Compound  Symmetry  Method  Shear modulus [GPa]  Young's modulus [GPa]
Dy2Os2Sn  C2/c  PBEsol  43  116
Ce6 O12 Si1  R-3, #148  r²SCAN  61  162